BEEF-vdW on rev-vdW-DF2 geometries run on bare monoclinic HfO2(001), ordered monolayer of the amine C4H11N (R-NH2 → RNH2*, R = butyl), 2.53 molecules per nm², 2 per cell (remark: not checked against measurements; includes a rearrangement of the surface) finished: reaction energy per molecule (from the uncoated surface and the gas, negative if favourable) = -1.59 eV
rev-vdW-DF2 run on clean α-Al2O3(0001) surface, ordered monolayer of the thiol C11H24S (R-SH → RS* + H*, R = undecyl, H* on a surface anion), coverage 3.41 molecules nm⁻², 2 per surface cell (remark: not checked against measurements) finished: reaction energy per molecule (from the uncoated surface and the gas, negative if favourable) = -2.23 eV, reaction energy per area (from the uncoated surface and the gas, negative if favourable) = -7.6 eV/nm²
BEEF-vdW on rev-vdW-DF2 geometries run on (111) face of bare copper, ordered monolayer of the phosphonic acid C2H7O3P (R-PO(OH)2 → RPO3H* + ½ H2, R = ethyl), coverage 4.55 molecules nm⁻², 1 per surface cell (remark: not checked against measurements) finished: reaction energy per molecule (from the uncoated surface and the gas, negative if favourable) = -1.00 eV, work function of the uncoated surface = 4.98 eV
r²SCAN+rVV10 on rev-vdW-DF2 geometries run on bare (101)-oriented anatase TiO2 substrate, ordered monolayer of the phosphonic acid C8H19O3P (R-PO(OH)2 → RPO3H* + H*, R = octyl, H* on a surface anion), coverage 3.45 molecules nm⁻², 2 per surface cell (remark: not checked against measurements) finished: reaction energy per molecule (from the uncoated surface and the gas, negative if favourable) = -2.95 eV
BEEF-vdW on rev-vdW-DF2 geometries run on bare W(110), ordered monolayer of the sulfonic acid C6H6O3S (R-SO3H → RSO3* + ½ H2, R = phenyl), 4.04 molecules per nm², 2 per cell (remark: not checked against measurements) finished: reaction energy per molecule (from the uncoated surface and the gas, negative if favourable) = -2.37 eV, work function of the uncoated surface = 5.07 eV
BEEF-vdW on rev-vdW-DF2 geometries run on (110) face of bare molybdenum, ordered monolayer of the thiol C12H23F3S (R-SH → RS* + ½ H2, R = 12,12,12-trifluorododecyl), coverage 3.58 molecules nm⁻², 1 per surface cell (remark: not checked against measurements) finished: reaction energy per molecule (from the uncoated surface and the gas, negative if favourable) = -3.07 eV, work function of the uncoated surface = 4.79 eV